Hf3S5Te [P3m1], I substituting for S (site 3 of 5), 1 in 20 by PET-MAD-S 1.6 (machine-learned potential) (remark: doubtful: it includes the strain energy of another functional's geometry) => energy of substitution 0.95 eV
MgZn3STe3 [Amm2], P substituting for S, 1 in 4 by PET-OMAD-S (machine-learned potential) => energy of substitution 1.10 eV
BaTa₄O₆ [P4/mmm], Zr_{Ba}, on 1 of 4 sublattice sites by r²SCAN => energy of substitution 4.52 eV
MgLa2GeO6 [R-3], Ag substituting for Mg, 1 in 4 by SevenNet-0 (machine-learned potential) => energy of substitution 6.19 eV